| formula | symmetry | case | functional | remark | defect formation enthalpy ΔHf [eV] |
|---|---|---|---|---|---|
| Sr2TiMnO6 | Fm-3m | neutral Ti-on-Sr antisite, 40-atom cell, from the pure elements | PBEsol | not the ground state | 2.1 |
| trigonal SnGe7Si4 | P3m1 | neutral silicon on the germanium site (site 4 of 7), 48-atom supercell, referenced to the pure elements | r2SCAN | doubtful: it includes the strain energy of another functional's geometry | 0.0 |
| monoclinic ordered Ga0.4Al0.6P0.6As0.4 | Cm | neutral phosphorus on the gallium site (next to 3 As and 1 P), 30-atom supercell, referenced to the pure elements | PBE+D3(BJ) | doubtful: it includes the strain energy of another functional's geometry | 2.5 |
| ScGe2SbTe5 | P3m1 | neutral Te vacancy (next to 3 Sb), 36-atom cell, from the pure elements | PBE | doubtful: it includes the strain energy of another functional's geometry | 1.7 |
| trigonal ZrWC | P3m1 | neutral vacancy on the tungsten sublattice, 27-atom supercell, referenced to the pure elements | PBE | - | 3.6 |
| rhombohedral MgGeN2 | R3m | neutral nitrogen self-interstitial, 28-atom supercell, referenced to the pure elements | PET-OMat-S (machine-learned potential) | - | 2.7 |
| CuPt-type Ga0.5In0.5As | - | neutral vacancy on the indium sublattice, 28-atom supercell, referenced to the pure elements | PET-OMAD-S (machine-learned potential) | - | 2.7 |
| cubic Mo | Im-3m | neutral nitrogen in an interstitial position, 32-atom supercell, referenced to the pure elements | PBEsol | doubtful | 0.4 |
| hexagonal ordered W0.4Mo0.6C | P-6m2 | neutral vacancy on the tungsten sublattice, 40-atom supercell, referenced to the pure elements | PBE | - | 5.8 |
| Ti5Al2C3 MAX phase | - | neutral vacancy on the titanium sublattice (site 1 of 3), 40-atom supercell, referenced to the pure elements | r2SCAN | doubtful: it includes the strain energy of another functional's geometry | 7.8 |
| epsilon-InSe | P-6m2 | neutral vacancy on the selenium sublattice (site 1 of 2), 32-atom supercell, Se-rich conditions | PBE+D4 | doubtful: it includes the strain energy of another functional's geometry | 2.3 |
| trigonal CdZn2S3 | P3m1 | neutral vacancy on the sulfur sublattice (site 6 of 6), 36-atom supercell, referenced to the pure elements | PBEsol | doubtful: it includes the strain energy of another functional's geometry | 3.5 |